{"compound": "Na2O2 (sodium oxide)", "space_group": "P-62m, #189", "observed": "formation enthalpy -1.324 eV/atom (298 K)", "method": "r2SCAN+rVV10", "formation energy [eV per atom]": -1.24}